{"compound": "the aqueous cleavage of the Si-O bond of Si(OSiH3)2Cl-OSiH3 (a cluster model of SiO2) by water (helped by H3PO4)", "system": "3 further explicit waters, etchant at 1 mol/L, associative path", "method": "ωB97M-V/SMD//B3LYP-D4", "remark": "this method missed its lab check; a structure keeps a stray imaginary mode", "second-step (2 H transfers) transition-state electronic energy relative to the reactants at infinite separation [kJ/mol]": 14.2}
{"compound": "reaction Sn(CH3)2(OH)-OSn(OH)2CH3 + HCl (aqueous Sn–O cleavage, tin-oxo resist cluster model)", "system": "3 more waters included explicitly, 1 mol dm⁻³ etchant with its components already associated, metal first takes up the new ligand", "method": "ωB97M-V/SMD//B3LYP-D4", "remark": "this method missed its lab check; no saddle was found, so a constrained structure stands in for it; includes the metal's uptake of water; the metal may hold too few waters; forms with a further bridge, which can be much lower, were left out", "relative electronic energy of TS2 (Sn-O scission, separated reactants as zero) [kJ/mol]": -95.1}
{"compound": "reaction Sn(CH3)2(OH)-OSn(OH)2CH3 + H3PO4 (aqueous Sn–O cleavage, tin-oxo resist cluster model)", "system": "explicit solvation by 3 further H2O, 1 mol dm⁻³ etchant, mechanism in which the metal first coordinates the new ligand", "method": "ωB97M-V/SMD//B3LYP-D4", "remark": "this method missed its lab check; no saddle was found, so a constrained structure stands in for it; includes the metal's uptake of water; the metal may hold too few waters; forms with a further bridge, which can be much lower, were left out", "relative electronic energy of TS2 (Sn-O scission, separated reactants as zero) [kJ/mol]": -96.7}
{"compound": "aqueous cleavage of the Si-O bond of Si(OH)2-O in the ring Si(OH)2O(Si(OH)2O) (a cluster model of strained SiO2) by HF with H3O⁺", "system": "reactants plus 3 explicit H2O, preformed etchant complex conc. 1 M, associative mechanism", "method": "ωB97M-V/SMD//B3LYP-D4", "remark": "this method missed its lab check; no saddle was found, so a constrained structure stands in for it", "relative electronic energy of TS2 (Si-O scission, separated reactants as zero) [kJ/mol]": -81.8}
{"compound": "H2O2-induced oxidation in water of the Al–N linkage in an AlCl2(H2O)–NH2 cluster representing AlN", "system": "extra explicit H2O: 3, etchant: 1 mol/L, reaction type: multistep oxidation", "method": "ωB97M-V/SMD//B3LYP-D4", "remark": "this method missed its lab check; probably too high, as this functional overestimates saddles with a long O-O bond; includes the metal's uptake of water; the metal may hold too few waters", "electronic energy of the second transition state relative to the separated reactants (N-O forms, Al-N breaks, O-O breaks and 2 H transfers) [kJ/mol]": 103.9}
{"compound": "aqueous Si(SiH3)3–F + H2O reaction (Si–F cleavage, cluster model of Si following a halogen etch)", "system": "associative pathway in pure water, 6 extra explicit H2O", "method": "ωB97M-V/SMD//B3LYP-D4", "remark": "this method missed its lab check; no saddle was found, so a constrained structure stands in for it", "relative electronic energy of TS2 (Si-F scission, separated reactants as zero) [kJ/mol]": -1.4}
{"compound": "the aqueous cleavage of the Ti-O bond of Ti(OH)3-OTi(OH)3 (a cluster model of TiO2) by oxalic acid", "system": "3 further explicit waters, etchant at 1 mol/L, a path on which the metal first binds the new group", "method": "ωB97M-V/SMD//B3LYP-D4", "remark": "this method missed its lab check; no saddle was found, so a constrained structure stands in for it; includes the metal's uptake of water; the metal may hold too few waters; forms with a further bridge, which can be much lower, were left out", "relative electronic energy of TS2 (Ti–O bond forming, separated reactants = 0) [kJ/mol]": -103.5}